{"formula": "rhombohedral CuLi4H3", "sg": "R-3m, No. 166", "xc": "vdW-DF3-opt2", "V/N [Å³/atom]": 8.9}
{"formula": "monoclinic TlSe3Cl", "sg": "P2, No. 3", "xc": "evGW0 from r2SCAN", "minimum vertical QP gap in eigenvalue-only self-consistent GW with fixed W (evGW0) [eV]": 3.16}
{"formula": "rhombohedral Pb2HgPd5Mg2", "sg": "R3m, No. 160", "xc": "r2SCAN", "V/N [Å³/atom]": 17.8}
{"formula": "monoclinic WTiLi2O6", "sg": "Pc, No. 7", "xc": "r2SCAN", "V/N [Å³/atom]": 10.4}